formula	space group	system	method	remark	result
CH3CH2O adsorbed on Mo(110) precovered with 1.1 PhMe per nm²	-	A = 1.75 nm²	rev-vdW-DF2	-	minimum bond length from adsorbed-species oxygen to surface molybdenum 2.14 Å; C–H bond length in the adsorbate 1.10 Å; length of the C–C bond in the adsorbed state 1.51 Å; C–O bond length in the adsorbate 1.45 Å
amorphous Zr2Al2O7	-	reaction Zr-O + H2 → Zr-H + H-O of one molecule with one Zr-O bond, at one 2.17 Å bond picked as typical, with the attacked Zr bonded to 7 O, and the leaving O to 1 Al and 2 Zr at angles of 97° and 107° to the bond	r2SCAN+rVV10	not checked against measurements; a learned potential made the glass; the search is unsure in glasses with a metal	energy of the pre-reaction complex relative to the gas-phase molecule and the bare glass 0.54 eV
α-cristobalite SiO2(101) with 4.9 single silanols per nm²	-	O atom (in C3H9O4Si; bonded to H and O; donating an H bond to O) of the adsorbed product of the step O-SiHMe(OEt)* + O3 → O-SiMe(OEt)(OOOH)* (earlier: SiHMe(OEt)2 binds at O-H and loses OEt as EtOH), coverage 0.61 per nm²	PBEsol ΔSCF on r2SCAN+rVV10 geometries	its lab check passed, but had no case like this; the product may have lower forms; less sure, as electrons probably drifted into a level that the hole pulls down	BE(O 1s) relative to E_vac of the surface prior to adsorption (single-line experimental calibration) 539.62 eV; XPS chemical shift of O 1s from the substrate component 1.68 eV
single Pt atom on free-standing monolayer 1H-TaS2 with a single Ta vacancy	-	at the top of the penetration barrier	rev-vdW-DF2	-	deformation energy of the sheet 0.65 eV
antiferrodistortive SrTiO3	-	chromium at the titanium position (CrTi), charge -1, spin 3/2, about C1 symmetry, nucleus: O with 1 Ti at 1.87 Å, 1 Cr at 1.98 Å and 3 Sr at 2.67 to 2.76 Å, 1.98 Å from the atom with the most spin, mean of 3 alike	HSE06	some of the distortion may be the host's own; its structure isn't quite that of the measured centre	Fermi contact hyperfine coupling a_iso of ¹⁷O 3.18 MHz; anisotropic ¹⁷O hyperfine coupling constant b (A∥ = a + 2b) 0.74 MHz; quadrupolar coupling constant χ of oxygen-17 -1.81 MHz; asymmetry parameter of the electric-field-gradient (EFG) tensor 0.02; spin density integrated over the atom's Voronoi cell 0.019 electrons; spin-up minus spin-down s occupation in the atom's PAW sphere -0.001 electrons
the reaction Ru(acac)2(CO)2* → Ru(acac)(CO)2* + acac* on Ru(10-11)	-	acac: acetylacetonate	optB88-vdW//rev-vdW-DF2	the same calculation in rev-vdW-DF2 missed its lab check	activation barrier relative to the adsorbed reactant 0.15 eV; transition-state energy referenced to the vapor-phase reactant -4.14 eV
hexagonal La2O3, clean (0001) surface	-	ordered monolayer of the thiol C6H6S (R-SH → RS* + H*, R = phenyl, H* on a surface anion)	rev-vdW-DF2	not checked against measurements; a small difference, which magnifies errors; at one density or more, includes a rearrangement of the surface	ΔE per added molecule (2.99 → 3.74 molecules/nm², ΔE < 0 favorable) -2.6 eV; ΔE per added molecule (3.74 → 4.99 molecules/nm², ΔE < 0 favorable) 0.0 eV
Si	Fd-3m	Zr on Si's site at the perfect 60° dislocation, Burgers vector 1/2⟨110⟩, line along ⟨110⟩, glide plane (111), core structure: glide set, with a 5/7 ring and its core atoms paired along the line, one defect per 15.4 Å of line	r²SCAN	-	dNN(Zr), bulk, q = 0 2.54 Å; Löwdin charge of Zr in the bulk, charge state 0 0.62 e; relaxation volume in the bulk, charge state 0 6.6 Å³